| crystal | space group | case | method | remark | result |
|---|---|---|---|---|---|
| a (100) superlattice of anatase TiO2 and ZrO2 | - | 1 and 1 cation planes in turn, stress-free, space group P21/m, the ideal anatase cell's axes, single domain at 0 K and fixed strain | DFT-PBEsol | the same calculation in r2SCAN+rVV10 missed its lab check | lowest principal static permittivity 13.2; middle principal static permittivity 28.7; highest principal static permittivity 43.7 |
| one added water molecule (whole or as two hydroxyls) in amorphous Ga-Zn oxide (Ga:Zn = 2:1) | - | at a site beside a void where it rests at charge 0 as two hydroxyls, with O bonded to Zn at 1.99 Å, Zn at 2.00 Å, Zn at 2.18 Å, and O bonded to Zn at 2.01 Å, Zn at 2.04 Å, Ga at 2.12 Å | DFT-HSE06 | a learned potential made the glass; not checked against measurements, and a related check on crystals missed; one site in one model | energy as two hydroxyls less that as the whole molecule -1.01 eV |
| β-Si3N4(0001) surface with 6.0 NH2 and 6.0 NH groups per nm² | - | C atom (bonded to H and 2 C) of intact adsorbed hexafluoroacetylacetone (enol), adsorption density 0.67 nm⁻² | HSE06 ΔSCF on r2SCAN+rVV10 geometries | not checked against measurements; at best metastable, as a reacted form is lower | core-level C 1s binding-energy shift (relative to C bonded to H and 2 C in gaseous Hhfac) -4.09 eV |
| gas-phase dissociative ionization e⁻ + InMe(SMe) → In(SMe) + CH3⁺ + 2 e⁻ | - | - | r2SCAN-D4//ωB97X-D3(BJ) | not checked against measurements | thermochemical threshold energy at 0 K 11.01 eV |
| Ru(0001) with 1 ML of H in fcc sites | - | O atom (in CHOS; bonded to C) of reacted COS (turned into CHOS (with H from the slab, on Ru)), adsorption density 0.99 nm⁻² | r2SCAN ΔSCF on r2SCAN+rVV10 geometries | not checked against measurements; other products may be lower; a charge-transfer final state, so the main line may lie higher | core-level O 1s binding-energy shift (relative to O bonded to C in gaseous COS, after adding the adsorbate-free surface's work function) -4.11 eV; final-state (screening) part of the O 1s shift (relative to O bonded to C in gaseous COS, after adding the adsorbate-free surface's work function) -3.45 eV |
| gaseous MoOCl3 | - | 10 Pa in 100 Pa N2 | unimolecular rate theory on PBE0-D3(BJ) | the same calculation in ωB97M-V missed its lab check on main-group rates; faster routes may be missing | log10 of an upper bound on the total one-step unimolecular decomposition rate in s⁻¹ (100 °C) -29.6; log10 of an upper bound on the total one-step unimolecular decomposition rate in s⁻¹ (200 °C) -19.8; log10 of an upper bound on the total one-step unimolecular decomposition rate in s⁻¹ (300 °C) -13.9; log10 of an upper bound on the total one-step unimolecular decomposition rate in s⁻¹ (400 °C) -9.9; temperature at which an upper bound on the total one-step unimolecular decomposition rate reaches 0.01 s⁻¹ 780 °C |
| diamond cubic Si | #227 | C–Sn complex (C_i–Sn_Si), charge -1, spin 1/2, about Cs symmetry, nucleus: Si with 4 Si at 2.35 to 2.36 Å, 4.17 Å from the atom with the most spin | DFT-HSE06 | probably depends on the cell's size; the isotropic part lacks core polarization | principal ²⁹Si hyperfine value (smallest in size) -21.3 MHz; principal ²⁹Si hyperfine value (middle in size) -21.6 MHz; principal ²⁹Si hyperfine value (largest in size) -22.2 MHz |
| Q³ α-cristobalite SiO2(101) surface (4.9 SiOH nm⁻²) | - | gain peak (mostly the O-H stretch of OH bonded to Hf and Si) in the infrared difference spectrum (after less before, reacting groups only, field normal to the surface, 20 cm-1 line width) of the step O-H* + Hf(OMe)4 → O-Hf(OMe)3* + MeOH, in-plane cell area of 1.6 nm² | r2SCAN+rVV10 | such values missed their lab check in r2SCAN+rVV10; the product may have lower forms | harmonic wavenumber 3676 cm-1 |
| the gas-phase dissociative ionization e⁻ + TaCl5(C2H4) → TaCl4(C2H4)⁺ + Cl + 2 e⁻ | - | - | ωB97M-V//ωB97X-D3(BJ) | not checked against measurements | thermochemical threshold energy at 0 K 10.61 eV |
| monoclinic InGaZnO4 | #10 | O–Al complex (O_i–Al_Ga), -2 charge state, Ga and Zn arranged in ordered rows | DFT-r2SCAN | - | Bader charge of O (one atom 0.9 Å from the defect's centre) -1.46 e; Bader charge of O (one atom 1.9 Å from the defect's centre) -1.29 e; Bader charge of Ga (one atom 1.9 Å from the defect's centre) 1.92 e; Bader charge of Zn (one atom 2.0 Å from the defect's centre) 1.33 e; Bader charge of Zn (one atom 2.1 Å from the defect's centre) 1.35 e; Bader charge of O (one atom 2.2 Å from the defect's centre) -1.36 e |
| non-crystalline In2O3 | - | In atom (bonded to 5 O at 2.05 to 2.34 Å), quenched, defect-free, sample ID 2 | LAK on r2SCAN geometries | such values missed their lab check, which had only other elements; a learned potential made the glass | quadrupole coupling C_Q of ¹¹⁵In -277 MHz |
| Al(CH3CH(CH2)CH3)F2(ads) on IrAl(110) terminated by a mixed Al/Ir layer | - | - | r2SCAN+rVV10//rev-vdW-DF2 | the same calculation in rev-vdW-DF2 missed its lab check | adsorption energy (negative if bound) -2.49 eV; formation energy (against Al(s), CH4(g), HF(g) and H2(g)) -2.32 eV |
| Hf0.5Zr0.5O2:Ba (6.25 cat%) in the monoclinic P21/c phase with compensating V_O on 3.12% of sites | - | cell and ions relaxed to zero stress, single Hf15Zr15Ba2O62 SQS cell | DFT-HSE06 | not checked against measurements | shortest edge of the pseudocubic cell 5.131 Å; middle edge of the pseudocubic cell 5.254 Å; longest edge of the pseudocubic cell 5.326 Å |
| amorphous In-Ga-Zn oxide (In:Ga:Zn = 3:1:2) | - | 11 O atoms (those within 4 Å of the defect) at interstitial H (charge -1; as H on metal; nearest metals Ga at 1.6 Å, Zn at 2.1 Å, In at 3.1 Å, Zn at 3.2 Å and In at 3.3 Å) | DFT-r2SCAN | not checked against measurements; a learned potential made the glass; usually not the lowest form at this charge; includes a lasting rearrangement of the glass; without the cell's charged background, about 0.2 eV higher per unit of positive charge | mean initial-state O 1s binding-energy shift (relative to the same atoms without the defect) -0.13 eV |
| an isolated pair of neutral Mg and Bi atoms | - | lowest electronic state found, spin-unrestricted | scalar-relativistic r2SCAN | - | net number of unpaired spins (1.2 Å apart) 1; net number of unpaired spins (1.3 Å apart) 1; net number of unpaired spins (1.4 Å apart) 1; net number of unpaired spins (1.5 Å apart) 1; net number of unpaired spins (1.6 Å apart) 1; net number of unpaired spins (1.8 Å apart) 1 |
| bare a-Al2O3 | - | Al atom (in C2H6Al; bonded to 2 C, and to 2 O of the surface) of reacted AlMe2Cl (split into C2H6Al (on Al and O) and Cl (on Al)), adsorption density 0.90 nm⁻² | HSE06 ΔSCF on r2SCAN+rVV10 geometries | its lab check passed, but had no case like this; one small patch, and a learned potential made the glass; its calibration, in a metal, may not carry over; other products may be lower | core-level Al 2p3/2 binding energy (from the vacuum level of the adsorbate-free surface, calibrated to one measured line) 79.98 eV |
| H-loss channel forming Rh(CO)⁻ in DEA to gaseous RhH(CO) | - | - | CCSD(T)//ωB97X-D3(BJ) | not checked against measurements; some of this molecule's thresholds have a large triples correction | thermochemical threshold energy at 0 K 1.42 eV |
| interstitial C at the asymmetric 33.6° grain boundary (-2 -13 5)/(-3 -3 2) (Σ33) in bcc Mo | - | site ranked 1 of 76 from the most stable by a learned potential, 0.72 solute atoms per nm² | LAK + Landauer transport | the same calculation in r2SCAN missed its lab check on pure metals' clean boundaries | specific resistance added to the clean boundary's 0.049 fΩ m²; specific resistance 0.936 fΩ m²; mean electron reflection probability (incident from the (-2 -13 5) grain) 52.6 %; mean electron reflection probability (incident from the (-3 -3 2) grain) 52.1 %; Landauer conductance per area 0.5591 ×10¹⁵ S/m² |
| trigonal Ta2N | #164 | oxygen atoms randomly occupying nitrogen lattice sites, defect-to-lattice-site ratio 3.0:100, corresponding to 9% of the nitrogen positions | DFT-PBEsol | - | shortest distance from O to the nearest O 2.47 Å; shortest distance from O to the nearest N 2.99 Å; shortest distance from O to the nearest Ta 2.06 Å; shortest distance from N to the nearest N 3.02 Å; shortest distance from N to the nearest Ta 2.13 Å; shortest distance from Ta to the nearest Ta 2.73 Å |
| the reaction AlH(iPr-amd)* → AlH* + iPr-amd* on Al-terminated θ-CuAl2(001) | - | iPr-amd: N,N'-diisopropylacetamidinate | r2SCAN+rVV10//rev-vdW-DF2 | the same calculation in rev-vdW-DF2 missed its lab check; the saddle has no imaginary mode on a rigid slab | activation barrier from the adsorbed reactant 1.04 eV |
| a-HfO2 with an OH site density of 6.7 sites/nm² | - | H2O adsorbed on a full inhibitor layer of methoxytrimethylsilane (bound by SiMe3(OMe) + H* → SiC3H9* + CH4O; 2.5 per nm²), A = 1.19 nm² per cell | optB88-vdW//r2SCAN+rVV10 | r2SCAN+rVV10 missed its lab check on layers' densities and losses; one patch of a glass that a learned potential made | molecular adsorption energy (negative if bound) -0.95 eV |
| SiH2-adsorbed hydroxylated m-ZrO2 (-111) surface, 4.5 bridging OH groups/nm² | - | intact molecule, surface coverage 0.75 nm^-2 | r2SCAN+rVV10 | a bond of the surface opens | net Bader charge on the adsorbate 0.28 e; vacuum level shift on adsorption 0.24 eV |
| Y-doped wurtzite Al0.75Sc0.25N with Y on 16.7% of cation sites | - | (0001) growth plane, -1% biaxial strain, one quasi-random Al28Sc12Y8N48 simulation cell, free of domain walls | DFT-r2SCAN | not checked against measurements | piezoelectric constant e33 2.18 C/m²; piezoelectric constant e31 -0.76 C/m²; piezoelectric constant e15 -0.37 C/m²; piezoelectric constant e31,f of a clamped film -2.08 C/m² |
| the gas-phase dissociative ionization e⁻ + CF3CH2CH3 → CF3CH2 + CH3⁺ + 2 e⁻ | - | parent molecule: 1,1,1-trifluoropropane | ωB97M-V//ωB97X-D3(BJ) | - | thermochemical threshold energy at 0 K 13.74 eV |